r2SCAN+rVV10 run on pristine cobalt (0001) substrate, surface Co atom (bonded to 9 Co, and to Mo of the adsorbate; 0.1 Å below the adsorbate-free surface's top heavy atom) beside the adsorbed product of the step MoO2Cl* → MoO2* + Cl* (earlier: MoO2Cl2 dissociates at its bond to Cl), adsorbed at an areal density of 1.19/nm² (remark: the product may have lower forms) finished: shortest bond length Co-Co = 2.34 Å, longest bond length Co-Co = 2.64 Å, bond length Co-Mo (to the adsorbate) = 2.34 Å